crystal, case, functional, remark, molecular adsorption energy (negative if bound) [eV]
amorphous SiO2 surface bearing 4.1 OH groups per nm², "MoCl5 adsorbed on a full inhibitor layer of (3-aminopropyl)triethoxysilane (bound by APTES + H* → SiC7H18NO2* + C2H6O; 1.4 per nm²), simulation cell cross-section 1.45 nm²", r²SCAN+rVV10, not checked against measurements; one patch of a glass that a learned potential made; the slab has a lower form, -0.66